DFT results

complex of one oxygen vacancy and 2 hydrogen atoms near the a-HfO₂/a-In₃GaZn₂O₈ interface (2.9 Å from interface 1 on the amorphous In₃GaZn₂O₈ side) was studied in TASK (remark: one site in one model; the glass itself may hold the carrier; the passivant doesn't stay bonded at the defect; includes a wider rearrangement of the stack; the same calculation in HSE06 missed its lab check), where its +4/+2 CTL referenced to the VBM of amorphous In₃GaZn₂O₈ equals 1.21 eV.